At the HISS level, a (010)-oriented surface of Bi2S2Se in Immm (13.8 Å film) shows a theoretical Eg (direct) of 1.803 eV.

At the r2SCAN level, CaMg2S3 in P-3m1 shows a theoretical Eg (direct) of 3.968 eV.

At the HSE06 level, a (001)-oriented surface of CsTl2NbTe4 in I-42m (13.5 Å film) shows a theoretical Eg (direct) of 2.382 eV.

At the HSE06 level, a (11-20)-oriented surface of MgPb2S2Se in P3m1 (8.1 Å film) shows a theoretical Eg (direct) of 2.640 eV.

At the LDA level, a (001)-oriented surface of InSb in P42/mnm (11.6 Å film) (remark: doubtful: the gap is so narrow that the bands may be crossed or inverted) shows a theoretical Eg (direct) of 0.110 eV. In experiments on bulk InSb (zincblende, F-43m), the band gap is 0.18 eV (298 K).

At the PBEsol+D3(BJ) level, a (110)-oriented surface of Cu2HgSiS2Se2 in Fmm2 (8.3 Å film) (remark: doubtful: the gap is so narrow that the bands may be crossed or inverted) shows a theoretical Eg (direct) of 0.143 eV.

According to r2SCAN, a (010)-oriented surface of Pb3S2Se in C2/c (12.7 Å film) has a theoretical Eg (direct) of 1.364 eV.

According to HSE03, the (010) surface of Sc2Se3 in P21/m (3.8 Å film) has a theoretical Eg (direct) of 2.580 eV. In experiments on bulk Sc2Se3 (Fddd), the band gap is 2.13 eV.

According to HISS, a slab cut parallel to the (001) plane of YAgS2 (about 12 Å thick (on the ordered crystal's own axes), with Se for the outermost S) has a theoretical Eg (direct) of 3.240 eV.

According to HSE12s, a freestanding sheet of ZrSeHI in R3m (1 layer) has a theoretical Eg (direct) of 2.642 eV.

At the HSE06 level, a (100)-oriented surface of InB4Sb5 in Imm2 (7.5 Å film) shows a theoretical Eg (direct) of 1.007 eV.

At the HSE06 level, a (100)-oriented surface of In2GeSTe2 in I4mm (8.4 Å film) shows a theoretical Eg (direct) of 0.769 eV.